Simulation summary

TiNb2MoO6 (space group R3, rhombohedral)
functional: MS-PBEl
density of states within about 0.2 eV of the Fermi level: 0.200 states/eV per atom
spin polarisation near the Fermi level: 77.44 %
largest spin moment on one atom: 0.830 μB

TaNb3As2N2 (space group Cm, monoclinic)
functional: PBEsol
formation energy: -0.79 eV/atom

NaInAs (space group C2/m, monoclinic), (001) biaxial strain, ε = +0.5%
functional: PBEsol
density of states within about 0.2 eV of the Fermi level: 0.105 states/eV per atom
energy relative to the unstrained cell: 0.159 meV/atom
mean in-plane stress, positive in tension: 0.250 GPa

C28H12F4N4O2S2 (space group P-1, triclinic), P = 4 GPa
functional: LDA
remark: doubtful: the gap is so narrow that the bands may be inverted
mean electron effective mass: 1.27 m_e

theta-alumina, +2.4% axial strain in the [100] direction
functional: PBEsol
hole mass (harmonic mean over directions): 4.045 m_e
energy relative to the unstrained cell: 3.021 meV/atom
uniaxial stress, positive in tension: 4.557 GPa

Au2HgSiSSe3 (space group Cm)
functional: HSE06
mean distance from the Au site to its 4 nearest neighbours: 2.745 Å

HfTiCoSi2 (space group I-4m2, tetragonal)
functional: PBEsol
net magnetic moment: 0.21 μB/atom

LaMn12 (space group I4/mmm, tetragonal)
functional: PBEsol
remark: doubtful
formation energy: 0.05 eV/atom

Hf5Sb4 (space group P63/mcm)
functional: PBEsol
formation energy: -0.52 eV/atom

CaO4 (space group P2/m, monoclinic)
functional: r2SCAN+D3(BJ)
density of states within about 0.2 eV of the Fermi level: 0.882 states/eV per atom

Rb2CaSn2Se4 (space group C2/m, monoclinic)
functional: HSE06
computed band gap: 1.18 eV

copper iron sulfide (space group I-4, tetragonal), ε = +4.5% along [001], all other strain components zero
functional: PBEsol+DMFT
largest lasting moment of a d shell in the paramagnet: 2.665 μB
largest instantaneous moment of a d shell: 2.938 μB